compound & space group & system & theory & remark & result \\
\hline
Mn2SbVO6 & P21/c & (010) surface, 5.4 Å film & HSE06 hybrid DFT & not the ground state & electron affinity χ 3.69 eV \\
magnesium copper oxide MgCu$_{2}$O$_{3}$ & Pmmn & point defect C$_\text{O}$ (4-fold site), 1 of 24 replaced & DFT (PBEsol) & - & density of states N(E) averaged over approximately E$_{F}$ ± 0.4 eV 0.376 states/eV per atom \\
MgMoN2 & P63/mmc & Cd substituting for Mg, 1 in 8 & DFT-LDA & - & calculated widest DOS gap near the Fermi level E$_{F}$ 0.716 eV; calculated ε(lowest unoccupied) − ε(highest occupied) 0.716 eV \\
copper indium sulfide CuInS$_{2}$ & - & slab cut parallel to the (010) plane, ~8 Å thick, indexed on the ordered crystal's axes & r2SCAN meta-GGA & - & electron affinity χ 4.26 eV \\